formula & symmetry & theory & remark & result \\
\hline
cubic BaSnO$_3$(110)/cubic BAs(110) heterojunction & - & r²SCAN+rVV10 with HSE06 band edges & - & VBO (BaSnO$_3$ − BAs) -2.68 eV; CBO (BaSnO$_3$ − BAs) -1.85 eV \\
TaN(11-20) (P-6m2)/C15 MgCu$_2$(111) interface & - & r²SCAN+rVV10 & - & ideal work of separation (W$_{sep}$) 3.12 J/m^2; d$_{min}$ (film–substrate) 2.00 Å; contact potential difference V$_{CPD}$ 0.115 eV \\
TiO$_2$(112) (I4$_1$/amd) with a C49 ZrSi$_2$(001) overlayer & - & r²SCAN+rVV10 with HSE06 band edges & this method failed a lab check: a barrier's change between two metals on one substrate & electron injection barrier 0.141 eV; hole injection barrier 3.45 eV \\
cubic LaNi$_2$(111)/cubic InSb(111)A interface & - & r²SCAN+rVV10 & this method failed a lab check: work of separation & ideal work of separation (W$_{sep}$) 2.18 J/m^2 \\
orthorhombic Hf$_3$AlN(001)/β-Mo$_2$N(101) interface & - & r²SCAN+rVV10 & - & d$_{min}$ (film–substrate) 2.01 Å; contact potential difference V$_{CPD}$ -0.0469 eV \\
rhombohedral BaTiO$_3$(11-20)/cubic SrZrO$_3$(110) interface & - & r²SCAN+rVV10 & - & ideal work of separation (W$_{sep}$) 2.74 J/m^2; d$_{min}$ (film–substrate) 2.04 Å; interface dipole potential -0.117 eV \\
tetragonal AlInP$_2$(100) [zincblende (110)]/orthorhombic SrZrO$_3$(010) interface, coincidence cell 4 & - & r²SCAN+rVV10 & - & ideal work of separation (W$_{sep}$) 1.36 J/m^2; d$_{min}$ (film–substrate) 1.81 Å; interface dipole potential 2.51 eV \\
marcasite-type CuSe$_2$(010)/fluorite CaF$_2$(111) interface & - & r²SCAN+rVV10 & - & d$_{min}$ (film–substrate) 2.91 Å; interface dipole potential 0.0703 eV \\
tetragonal Sn(101)/rhombohedral RbLuO$_2$(10-14) interface, coincidence cell 3 & - & r²SCAN+rVV10 & this method failed a lab check: work of separation & ideal work of separation (W$_{sep}$) 0.617 J/m^2 \\
Pbcn MgTe2O5(110) on Pn-3m Cu2O(110), fit 2 & - & r²SCAN+rVV10 & - & ideal work of separation (W$_{sep}$) 0.865 J/m^2; d$_{min}$ (film–substrate) 1.90 Å; interface dipole potential 0.638 eV \\
Sc3Ni2In4 & P-6 & DFT-r2SCAN & - & E$_{form}$ -0.54 eV/atom \\
tetragonal ThOSe(001)/hexagonal WSe$_2$(0001) interface, coincidence cell 2 & - & r²SCAN+rVV10 & - & ideal work of separation (W$_{sep}$) 0.298 J/m^2; d$_{min}$ (film–substrate) 3.67 Å; interface dipole potential 0.0501 eV \\